Simulation summary

crystal & space group & functional & result \\
\hline
C$_8$H$_8$HoNO$_9$ & P$\bar{1}$, triclinic & r²SCAN+rVV10 & DOS effective mass m$_d$* of the conduction band 8.6 m_0; N$_C$ (300 K) 6.4e+20 cm⁻³; splitting between the lowest and second-lowest conduction bands 0.09 eV; hole mass 38 m_0; valence band DOS mass 13 m_0; effective density of states in the valence band at room temperature 1.2e+21 cm⁻³ \\
Cs2Mg2S3 & C2/m & r²SCAN+rVV10 & DOS effective mass m$_d$* of the conduction band 0.34 m_0; N$_C$ (300 K) 5e+18 cm⁻³; splitting between the lowest and second-lowest conduction bands 1.09 eV; hole mass 2.5 m_0; valence band DOS mass 4.4 m_0; effective density of states in the valence band at room temperature 2.3e+20 cm⁻³ \\
Sr$_7$Ag$_2$Al$_6$F$_{34}$ & C2/m, monoclinic & r2SCAN & DOS effective mass m$_d$* of the conduction band 1.1 m_0; N$_C$ (300 K) 2.8e+19 cm⁻³; splitting between the lowest and second-lowest conduction bands 1.92 eV; valence band DOS mass 16 m_0; effective density of states in the valence band at room temperature 1.7e+21 cm⁻³; splitting of the top two valence bands 0.04 eV \\
K$_3$Ho$_3$ZrSe$_8$ & R$\bar{3}$m, rhombohedral & r²SCAN+rVV10 & DOS effective mass m$_d$* of the conduction band 0.80 m_0; N$_C$ (300 K) 1.8e+19 cm⁻³; splitting between the lowest and second-lowest conduction bands 0.10 eV; hole mass 0.66 m_0; valence band DOS mass 1.5 m_0; effective density of states in the valence band at room temperature 4.8e+19 cm⁻³ \\
RaSi$_6$ON$_8$ & Imm2, orthorhombic & r2SCAN & DOS effective mass m$_d$* of the conduction band 1.3 m_0; N$_C$ (300 K) 3.6e+19 cm⁻³; splitting between the lowest and second-lowest conduction bands 0.43 eV; hole mass 2.5 m_0; valence band DOS mass 2.8 m_0; effective density of states in the valence band at room temperature 1.1e+20 cm⁻³ \\
Ba$_2$ZnS$_3$ & Pnma, orthorhombic & r²SCAN+rVV10 & DOS effective mass m$_d$* of the conduction band 0.67 m_0; N$_C$ (300 K) 1.4e+19 cm⁻³; splitting between the lowest and second-lowest conduction bands 0.22 eV; hole mass 1.5 m_0; valence band DOS mass 1.9 m_0; effective density of states in the valence band at room temperature 6.4e+19 cm⁻³ \\
CsAuI$_2$Br$_2$ & P2$_1$/c, monoclinic & r²SCAN+rVV10 & DOS effective mass m$_d$* of the conduction band 2.8 m_0; N$_C$ (300 K) 1.2e+20 cm⁻³; splitting between the lowest and second-lowest conduction bands 0.00 eV; hole mass 1.3 m_0; valence band DOS mass 5.6 m_0; effective density of states in the valence band at room temperature 3.4e+20 cm⁻³ \\
Np4PuS10 & I4/m & r2SCAN & DOS effective mass m$_d$* of the conduction band 6.2 m_0; N$_C$ (300 K) 3.9e+20 cm⁻³; energy distance to the next-lowest conduction band with the same spin orientation 0.00 eV; energy of the opposite-spin conduction band minimum above the CBM 1.17 eV; hole mass 1.3 m_0; valence band DOS mass 0.78 m_0 \\